First-principles data

HSE predicts that Tc substituting for Ga in gallium nitride (GaN) (net spin 2 μB at charge +2 and 1 μB at charge +1) (remark: such values missed their lab check) has a ΔE_rel at q = +2, initial geometry q = +1 of 0.54 eV, a Huang–Rhys S of the final charge state +2 after a vertical transition at the geometry of charge state +1 of 11, an effective phonon energy at charge +2, +2/+1 configuration coordinate of 42 meV, a ΔE_rel at q = +1, initial geometry q = +2 of 0.53 eV, a Huang–Rhys S of the final charge state +1 after a vertical transition at the geometry of charge state +2 of 11 and an effective phonon energy at charge +1, +2/+1 configuration coordinate of 41 meV.
DD-r2SCAN gives a vacancy (VSi) in c-silicon (overall spin moment 1 μB when the defect charge is -1, 0 μB when it is -2) (remark: the spin is unsure; a lower electronic state was found; such values missed their lab check) a ΔE_rel at q = -1, initial geometry q = -2 of 0.21 eV and a ΔE_rel at q = -2, initial geometry q = -1 of 0.40 eV.
HSE predicts that P on O's site in bixbyite In2O3 (space group Ia-3) (net spin 1 μB at charge +2 and 0 μB at charge +1) (remark: it has rearranged away from the named sites; one charge is never the lowest (negative U); such values missed their lab check) has a ΔE_rel at q = +2, initial geometry q = +1 of 0.80 eV, a Huang–Rhys S of the final charge state +2 after a vertical transition at the geometry of charge state +1 of 24, an effective phonon energy at charge +2, +2/+1 configuration coordinate of 27 meV, a ΔE_rel at q = +1, initial geometry q = +2 of 0.86 eV, a Huang–Rhys S of the final charge state +1 after a vertical transition at the geometry of charge state +2 of 25 and an effective phonon energy at charge +1, +2/+1 configuration coordinate of 29 meV.
r²SCAN gives the aluminum–vacancy complex (AlGa–VO) in IGZO (space group P2/m) (ordered-cation cell, O site, neighbours 2 Ga + 2 Zn, d_avg = 1.99 Å, M = 1 μB (q = +1), M = 0 μB (q = 0), metastable at q = +1) (remark: one charge is never the lowest (negative U); the pair isn't bound at some charges; such values missed their lab check) a ΔE_rel at q = +1, initial geometry q = 0 of 1.11 eV, a Huang–Rhys S of the final charge state +1 after a vertical transition at the geometry of charge state 0 of 55, an effective phonon energy at charge +1, +1/0 configuration coordinate of 17 meV, a ΔE_rel at q = 0, initial geometry q = +1 of 0.95 eV, a Huang–Rhys S of the final charge state 0 after a vertical transition at the geometry of charge state +1 of 39 and an effective phonon energy at charge 0, +1/0 configuration coordinate of 20 meV.
HSE gives a vacancy of O in HfZrO4 (space group Pc) (on the O site with 2 Hf + 2 Zr neighbours at a mean 2.19 Å, net spin 1 μB at charge +1 and 0 μB at charge 0, in a metastable form at charge +1) (remark: such values missed their lab check) a ΔE_rel at q = +1, initial geometry q = 0 of 0.98 eV, a Huang–Rhys S of the final charge state +1 after a vertical transition at the geometry of charge state 0 of 29, an effective phonon energy at charge +1, +1/0 configuration coordinate of 27 meV, a ΔE_rel at q = 0, initial geometry q = +1 of 0.95 eV, a Huang–Rhys S of the final charge state 0 after a vertical transition at the geometry of charge state +1 of 28 and an effective phonon energy at charge 0, +1/0 configuration coordinate of 28 meV.
HSE gives a nitrogen interstitial (N_{i}) in m-hafnium oxide (overall spin moment 1 μB when the defect charge is +2, 0 μB when it is +1) (remark: such values missed their lab check) a ΔE_rel at q = +2, initial geometry q = +1 of 1.81 eV, a Huang–Rhys S of the final charge state +2 after a vertical transition at the geometry of charge state +1 of 54, an effective phonon energy at charge +2, +2/+1 configuration coordinate of 30 meV, a ΔE_rel at q = +1, initial geometry q = +2 of 2.07 eV, a Huang–Rhys S of the final charge state +1 after a vertical transition at the geometry of charge state +2 of 40 and an effective phonon energy at charge +1, +2/+1 configuration coordinate of 48 meV.
HISS gives interstitial Pt in alpha-quartz SiO2 (space group P3221) (net spin 0 μB at charge 0 and 1 μB at charge -1) (remark: one charge is never the lowest (negative U); such values missed their lab check) a ΔE_rel at q = 0, initial geometry q = -1 of 2.13 eV.
HSE gives Si on N's site in β-Si3N4 (space group P63/m) (on the N site with 3 Si neighbours at a mean 1.73 Å, net spin 0 μB at charge +1 and 1 μB at charge 0) (remark: one charge is never the lowest (negative U); such values missed their lab check) a ΔE_rel at q = +1, initial geometry q = 0 of 1.33 eV, a Huang–Rhys S of the final charge state +1 after a vertical transition at the geometry of charge state 0 of 22, an effective phonon energy at charge +1, +1/0 configuration coordinate of 55 meV, a ΔE_rel at q = 0, initial geometry q = +1 of 1.33 eV, a Huang–Rhys S of the final charge state 0 after a vertical transition at the geometry of charge state +1 of 41 and an effective phonon energy at charge 0, +1/0 configuration coordinate of 29 meV.
HSE predicts that a carbon interstitial (C_{i}) in β-gallium oxide (net spin moment: 1 μB for charge +3, 0 μB for charge +2, metastable defect configuration for charge +3) (remark: one charge is never the lowest (negative U); such values missed their lab check) has a ΔE_rel at q = +3, initial geometry q = +2 of 1.62 eV and a ΔE_rel at q = +2, initial geometry q = +3 of 2.34 eV.
DD-r2SCAN predicts that substitutional vanadium on the gallium site in zinc-blende gallium arsenide (overall spin moment 2 μB when the defect charge is 0, 3 μB when it is -1) (remark: such values missed their lab check) has a ΔE_rel at q = 0, initial geometry q = -1 of 0.17 eV, a Huang–Rhys S of the final charge state 0 after a vertical transition at the geometry of charge state -1 of 12, an effective phonon energy at charge 0, 0/-1 configuration coordinate of 14 meV, a ΔE_rel at q = -1, initial geometry q = 0 of 0.16 eV, a Huang–Rhys S of the final charge state -1 after a vertical transition at the geometry of charge state 0 of 11 and an effective phonon energy at charge -1, 0/-1 configuration coordinate of 13 meV.
HSE predicts that a titanium substitutional (TiGe) in diamond-cubic germanium (space group Fd-3m) (overall spin moment 0 μB when the defect charge is 0, 1 μB when it is -1) (remark: such values missed their lab check) has a ΔE_rel at q = 0, initial geometry q = -1 of 0.03 eV, a Huang–Rhys S of the final charge state 0 after a vertical transition at the geometry of charge state -1 of 2.2, an effective phonon energy at charge 0, 0/-1 configuration coordinate of 15 meV, a ΔE_rel at q = -1, initial geometry q = 0 of 0.03 eV, a Huang–Rhys S of the final charge state -1 after a vertical transition at the geometry of charge state 0 of 2.1 and an effective phonon energy at charge -1, 0/-1 configuration coordinate of 15 meV.
r²SCAN gives a platinum interstitial (Pt_{i}) in 4H-silicon carbide (overall spin moment 0 μB when the defect charge is 0, 1 μB when it is -1) (remark: such values missed their lab check) a ΔE_rel at q = 0, initial geometry q = -1 of 0.67 eV, a Huang–Rhys S of the final charge state 0 after a vertical transition at the geometry of charge state -1 of 22, an effective phonon energy at charge 0, 0/-1 configuration coordinate of 27 meV, an effective phonon energy at charge -1, 0/-1 configuration coordinate of 29 meV and a FWHM at 0 K of the luminescence from hole capture by a centre of charge -1 of 0.36 eV.
DD-r2SCAN predicts that a vacancy on the lanthanum sublattice (VLa) in hexagonal lanthanum oxide (overall spin moment 1 μB when the defect charge is -2, 0 μB when it is -3) (remark: one charge is never the lowest (negative U); from an extrapolated curve; such values missed their lab check) has a ΔE_rel at q = -2, initial geometry q = -3 of 1.22 eV and a Huang–Rhys S of the final charge state -2 after a vertical transition at the geometry of charge state -3 of 46.
r²SCAN gives substitutional ruthenium on the zirconium site (RuZr) in m-zirconia (overall spin moment 0 μB when the defect charge is -2, 1 μB when it is -3) (remark: a lower electronic state was found; one charge is never the lowest (negative U); one charge would lose its carrier to a band; from an extrapolated curve; such values missed their lab check) a ΔE_rel at q = -3, initial geometry q = -2 of 2.03 eV.
DD-r2SCAN gives a hydrogen interstitial (H_{i}) in wurtzite aluminum nitride (net spin moment: 0 μB for charge +1, 1 μB for charge 0, metastable defect configuration for charge +1) (remark: one charge is never the lowest (negative U); from an extrapolated curve; such values missed their lab check) a ΔE_rel at q = 0, initial geometry q = +1 of 2.59 eV.
HSE gives Rh on Al's site in α-Al2O3 (space group R-3c) (net spin 1 μB at charge -3 and 0 μB at charge -4) (remark: one charge is never the lowest (negative U); an unsure charge correction; such values missed their lab check) a ΔE_rel at q = -3, initial geometry q = -4 of 1.71 eV, a Huang–Rhys S of the final charge state -3 after a vertical transition at the geometry of charge state -4 of 56, an effective phonon energy at charge -3, -3/-4 configuration coordinate of 25 meV, a ΔE_rel at q = -4, initial geometry q = -3 of 1.71 eV, a Huang–Rhys S of the final charge state -4 after a vertical transition at the geometry of charge state -3 of 48 and an effective phonon energy at charge -4, -3/-4 configuration coordinate of 30 meV.